DFT results

MACE-MPA-0 (machine-learned potential) gives Ta2Co8NiGa (P3m1) a G_H of 64.38 GPa, an E_Hill of 174.6 GPa, an elastic stiffness constant C11 of 304.2 GPa, an elastic stiffness constant C12 of 161.1 GPa, an elastic stiffness constant C13 of 145.0 GPa and an elastic stiffness constant C33 of 309.5 GPa.
PET-OMAD-S (machine-learned potential) predicts that BaLi2GeS4 (I-42m) has a G_H of 21.56 GPa, an E_Hill of 55.08 GPa, a polycrystalline Poisson's ratio ν (Hill average) of 0.277, a polycrystalline longitudinal sound velocity of 4.580 km s⁻¹, a transverse acoustic velocity v_T in polycrystalline form of 2.543 km s⁻¹ and a Debye characteristic temperature from elastic data of 301.3 K.
PET-OMat-S (machine-learned potential) gives La2PtAu (Pmc2_1) a G_H of 19.95 GPa, an E_Hill of 54.97 GPa, a polycrystalline Poisson's ratio ν (Hill average) of 0.378, a polycrystalline longitudinal sound velocity of 3.121 km s⁻¹, a transverse acoustic velocity v_T in polycrystalline form of 1.383 km s⁻¹ and a Debye characteristic temperature from elastic data of 155.6 K.
SevenNet-0 (machine-learned potential) gives VPd2Au (Cmcm) (remark: not the ground state) a G_H of 42.77 GPa, an E_Hill of 118.7 GPa, an energy per atom referenced to the P4/mmm structure of -2.48 meV per atom, a polycrystalline Poisson's ratio ν (Hill average) of 0.387, a polycrystalline longitudinal sound velocity of 4.353 km s⁻¹ and a transverse acoustic velocity v_T in polycrystalline form of 1.867 km s⁻¹.
EAM (force field) gives MoFe4Au (F-43m) a G_H of 82.52 GPa, an E_Hill of 217.6 GPa, an elastic stiffness constant C11 of 295.2 GPa, an elastic stiffness constant C12 of 152.6 GPa, an elastic stiffness constant C44 of 90.98 GPa and a polycrystalline Poisson's ratio ν (Hill average) of 0.319.
MACE-MPA-0 (machine-learned potential) predicts that ordered CoNiGe0.5Si0.5 (P4/mmm) has a G_H of 48.12 GPa, an E_Hill of 131.7 GPa, an elastic stiffness constant C11 of 229.8 GPa, an elastic stiffness constant C12 of 130.7 GPa, an elastic stiffness constant C13 of 136.1 GPa and an elastic stiffness constant C33 of 230.5 GPa.
PET-OMat-S (machine-learned potential) predicts that TaAlSi (P3_112) has a G_H of 88.21 GPa, an E_Hill of 222.4 GPa, an elastic stiffness constant C11 of 279.2 GPa, an elastic stiffness constant C12 of 69.35 GPa, an elastic stiffness constant C13 of 82.07 GPa and an elastic stiffness constant C33 of 385.5 GPa.
PET-MAD-S 1.6 (machine-learned potential) gives BaSnS3 (Cmcm) (remark: doubtful: the cell is unstable against strain in DFT) a G_H of 28.01 GPa, an E_Hill of 72.54 GPa, a polycrystalline Poisson's ratio ν (Hill average) of 0.295, a polycrystalline longitudinal sound velocity of 4.527 km s⁻¹, a transverse acoustic velocity v_T in polycrystalline form of 2.442 km s⁻¹ and a Debye characteristic temperature from elastic data of 277.9 K.
PET-OMat-S (machine-learned potential) predicts that Sr4Rh3P (Pmm2) has a G_H of 17.48 GPa, an E_Hill of 46.17 GPa, a polycrystalline Poisson's ratio ν (Hill average) of 0.321, a polycrystalline longitudinal sound velocity of 3.558 km s⁻¹, a transverse acoustic velocity v_T in polycrystalline form of 1.827 km s⁻¹ and a Debye characteristic temperature from elastic data of 202.2 K.
PET-OMat-S (machine-learned potential) predicts that Pt2NiSn (P4/mmm) has a G_H of 66.64 GPa, an E_Hill of 178.2 GPa, a Γ-point frequency of the computational cell's topmost phonon branch of 207.0 cm-1, a polycrystalline Poisson's ratio ν (Hill average) of 0.337, a polycrystalline longitudinal sound velocity of 4.233 km s⁻¹ and a transverse acoustic velocity v_T in polycrystalline form of 2.098 km s⁻¹.
PET-OMAD-S (machine-learned potential) predicts that ZrV2C2 (R-3m) has a G_H of 82.87 GPa, an E_Hill of 217.1 GPa, an elastic stiffness constant C11 of 407.7 GPa, an elastic stiffness constant C12 of 101.3 GPa, an elastic stiffness constant C13 of 103.6 GPa and an elastic stiffness constant C33 of 294.8 GPa.
PET-OMat-S (machine-learned potential) gives Pd5Cu2Sb (I4/mmm) a G_H of 45.15 GPa, an E_Hill of 123.1 GPa, an elastic stiffness constant C11 of 209.5 GPa, an elastic stiffness constant C12 of 104.4 GPa, an elastic stiffness constant C13 of 137.4 GPa and an elastic stiffness constant C33 of 171.9 GPa.
PET-OMat-S (machine-learned potential) gives NaHg2GaS4 (P1) a G_H of 13.30 GPa, an E_Hill of 36.12 GPa, a Γ-point frequency of the computational cell's topmost phonon branch of 358.1 cm-1, an energy relative to the I-42m ordering of 22.17 meV per atom, a polycrystalline Poisson's ratio ν (Hill average) of 0.358 and a polycrystalline longitudinal sound velocity of 3.450 km s⁻¹.
CHGNet 0.3.0 (machine-learned potential) gives AsIn2AlO6 (R3) a G_H of 25.10 GPa, an E_Hill of 67.34 GPa, an elastic stiffness constant C11 of 181.6 GPa, an elastic stiffness constant C12 of 92.71 GPa, an elastic stiffness constant C13 of 41.09 GPa and an elastic stiffness constant C33 of 58.38 GPa.
PET-OMAD-S (machine-learned potential) predicts that V3InN (Pm-3m) has a G_H of 78.81 GPa, an E_Hill of 207.9 GPa, an elastic stiffness constant C11 of 320.3 GPa, an elastic stiffness constant C12 of 127.3 GPa, an elastic stiffness constant C44 of 68.83 GPa and a polycrystalline Poisson's ratio ν (Hill average) of 0.319.
PET-OMat-S (machine-learned potential) predicts that Sc4Bi2PSe (P4/mmm) has a G_H of 38.31 GPa, an E_Hill of 97.10 GPa, an elastic stiffness constant C11 of 160.6 GPa, an elastic stiffness constant C12 of 24.06 GPa, an elastic stiffness constant C13 of 23.62 GPa and an elastic stiffness constant C33 of 162.7 GPa.